Calculated properties

Q: What does GW (G0W0 from r2SCAN) give for BiHgBaNa (F-43m)?
A: The theoretical band gap Eg is 1.23 eV.